With DFT-r2SCAN, we obtain for Ru substituting for Rh (next to 8 Mg and 4 Rh) in Mg2WRh3 (space group P4/mmm) (1 in 12) a density of states within about 0.4 eV of the Fermi level of 0.661 states/eV per atom.
Calculations on a neutral Au antisite on the Cu site in cubic Cu4AuZr (space group F-43m, no. 216) (24-atom supercell) with r²SCAN+SOC yield a density of states within about 0.4 eV of the Fermi level of 0.427 states/eV per atom.
Calculations on a neutral vacant N site (next to 3 Sc and 3 Ti) in rhombohedral Ti3Sc5N8 (space group R-3m, no. 166) (32-atom supercell) with DFT-r2SCAN yield a density of states within about 0.4 eV of the Fermi level of 0.277 states/eV per atom.
Calculations on B1 InP with EV93 (remark: doubtful) yield a density of states within about 0.4 eV of the Fermi level of 0.382 states/eV per atom.
Calculations on a neutral Xe interstitial defect in tetragonal AgSc2Si2 (space group P4/mbm, no. 127) (30-atom supercell) with DFT-PBEsol yield a density of states within about 0.4 eV of the Fermi level of 0.412 states/eV per atom.
With HSEsol, we obtain for substitutional Pd on the Pt site (14-fold site) in trigonal Ni4Pt3Ge4 (space group P3m1, no. 156) (substituted fraction x = 1/9) a density of states within about 0.4 eV of the Fermi level of 0.310 states/eV per atom.
Calculations on substitutional W on the Zr site (15-fold site) in orthorhombic AlZr3N (space group Cmcm, no. 63) (substituted fraction x = 1/18) with r²SCAN+SOC yield a density of states within about 0.4 eV of the Fermi level of 0.504 states/eV per atom.
With DFT (LDA), we obtain for cubic Cr5Ti3 (space group Im-3m, no. 229) a density of states within about 0.4 eV of the Fermi level of 1.480 states/eV per atom.
With DFT-r2SCAN, we obtain for substitutional Sb on the Si site in monoclinic AlSc2Si2 (space group C2/m, no. 12) (substituted fraction x = 1/12) a density of states within about 0.4 eV of the Fermi level of 0.417 states/eV per atom.
With r²SCAN+SOC, we obtain for substitutional Zn on the Ag site in monoclinic Al3Ag2Ca2 (space group C2/m, no. 12) (substituted fraction x = 1/12) a density of states within about 0.4 eV of the Fermi level of 0.438 states/eV per atom.
With DFT-r2SCAN, we obtain for HfNb2TiO8 (space group Imm2) a density of states within about 0.4 eV of the Fermi level of 0.570 states/eV per atom.
With DFT-PBEsol, we obtain for trigonal Ru3Sr6O14 (space group P3, no. 143) (remark: not the ground state; doubtful: two programs disagree under PBEsol) a density of states within about 0.4 eV of the Fermi level of 0.365 states/eV per atom and a spin polarisation near the Fermi level of -29.98 %.
With r²SCAN-L, we obtain for Ga substituting for B (site 1 of 3) in hP12-WB2 (space group P63/mmc) (12.5% Ga) a density of states within about 0.4 eV of the Fermi level of 0.380 states/eV per atom.
Calculations on Mg substituting for Sn in MnCo2Sn (space group Fm-3m) (1 in 8) with DFT-PBEsol yield a density of states within about 0.4 eV of the Fermi level of 0.525 states/eV per atom, a spin polarisation near the Fermi level of 47.95 %, a net spin moment of the cell of 38.31 μB and a largest spin moment on one atom of 3.103 μB.
Calculations on tetragonal Cu4Ni3Co (space group P-4m2, no. 115) with DFT-r2SCAN yield a density of states within about 0.4 eV of the Fermi level of 0.810 states/eV per atom, a spin polarisation near the Fermi level of -57.79 % and a largest spin moment on one atom of 1.958 μB.
Calculations on orthorhombic Au5AgGe2 (space group Amm2, no. 38) with r²SCAN-L yield a density of states within about 0.4 eV of the Fermi level of 0.314 states/eV per atom.